formula	symmetry	system	functional	result
Be1 Ca1 Cl6 Cs2	Fm-3m, #225	-	DFT-r2SCAN	volume 26.2 Å³/atom
Pd1 Pt1 Ru8	R3m, #160	-	DFT-r2SCAN	volume 13.8 Å³/atom
Ba2 Ca1 H6	P-6m2, #187	-	r2SCAN+rVV10	magnetic moment 0.00 μB/atom
C3 Sb2 Ta4	P-3m1, #164	-	DFT-r2SCAN	density 11.55 g/cm³; energy above competing phases 73 meV/atom; cohesive energy 7.12 eV/atom; states at Fermi level 0.40 per eV per atom
Ga2 N3 Tl1	Cmc2_1, #36	(310) facet	DFT-r2SCAN	surface energy 1.47 J/m2
Mg(NO3)2 (magnesium dinitrate)	Pa-3, #205	-	DFT-PBEsol	magnetic moment 0.00 μB/atom
Y2CoCuSn2	P21/m	-	DFT-r2SCAN	density 7.03 g/cm³; energy above competing phases 50 meV/atom; cohesive energy 4.47 eV/atom; states at Fermi level 0.35 per eV per atom
Pd1 Pt4 Te8	P-3m1, #164	-	r2SCAN+rVV10	volume 24.9 Å³/atom
Ba10(O2)(PO4)6	P-1	-	DFT-r2SCAN	hole self-trapping energy 1.48 eV; depth of the self-trapped hole's level 2.93 eV; depth of the level of a hole self-trapped on O 2.93 eV
Si3 Ta4 V1	I4/mcm, #140	-	DFT-r2SCAN	volume 15.1 Å³/atom
Al2 Au1 Ru1	P4/mmm, #123	(103) facet	DFT-r2SCAN	surface energy 1.55 J/m2
As3 Ba4 In1 Te1	Pbam, #55	-	r2SCAN+rVV10	density 5.17 g/cm³; energy above competing phases 37 meV/atom; cohesive energy 3.96 eV/atom
Ba1 C2 N4 Zn1	I-42d, #122	(110) facet	DFT-r2SCAN	surface energy 0.72 J/m2
Te6 V5	C2/m, #12	(001) facet	r2SCAN+rVV10	work function 5.38 eV
Al1 La1 N1	P4/nmm, #129	(110) facet	r2SCAN+rVV10	work function 2.46 eV
C5 Mo4 Ta1	P6_3/mmc, #194	-	DFT-r2SCAN	volume 10.5 Å³/atom